Q: What does DFT-r2SCAN give for cubic germanium selenide (100)?
A: The γ_surf is 0.16 J m-2.

Q: What does DFT-r2SCAN give for tetragonal Cs-Au-Ga compound CsAu4Ga4 (310) (space group I4/m, tetragonal)?
A: The γ_surf is 0.61 J m-2.

Q: What does DFT-r2SCAN give for a (11-21)-oriented surface of trigonal Be2AlF7 (beryllium aluminum fluoride) (space group P312, trigonal)?
A: The γ_surf is 0.71 J m-2.

Q: What does r²SCAN+rVV10 give for monoclinic AgSi2P3 (101) (space group Cc, monoclinic)?
A: The γ_surf is 0.85 J m-2.